Calculations on C18H28Cl4N4O10S2Zn (P-1) with r2SCAN+rVV10 yield a n(N 2p) per atom summed over filled states of 2.8, a normalized first moment of the occupied N 2p projected density of states about the VBM of -4.12 eV, a n(H 1s) per atom summed over filled states of 0.7, a normalized first moment of the occupied H 1s projected density of states about the VBM of -4.86 eV, a n(Zn 3d) per atom summed over filled states of 10 and a normalized first moment of the occupied Zn 3d projected density of states about the VBM of -3.84 eV.
Calculations on Fr2NaMoF6 (Fm-3m, #225) with r2SCAN+U yield a n(Mo 4d) per atom summed over filled states of 3.9, a normalized first moment of the occupied Mo 4d projected density of states about the VBM of -2.29 eV, a n(F 2p) per atom summed over filled states of 5.7 and a normalized first moment of the occupied F 2p projected density of states about the VBM of -3.79 eV.